## BaCdBi$_2$ [I4/mmm, tetragonal]
r²SCAN+rVV10 results
modulus of rigidity: 23.7 GPa
E-modulus: 58.4 GPa
Poisson's ratio: 0.23
D$_{calc}$: 8.29 g/cm3
bulk modulus (K): 34.8 GPa
universal elastic anisotropy index: 0.49
experimental value: density 8.27 g/cm³ (SrZnBi2 type, single crystal, X-ray density, X-ray diffraction)

## YPdB$_4$ [I4/mmm, tetragonal]
r2SCAN results
bare plasma frequency ω$_{pl}$: 2.70 eV
RMS Fermi velocity: 3.79 ×10⁵ m/s
ρλ: 27.5 ×10⁻¹⁶ Ω m²
ħω_p,min: 2.69 eV
maximum plasma energy ħω_p: 2.70 eV
figure of merit ρλ along the optimal transport axis: 27.2 ×10⁻¹⁶ Ω m²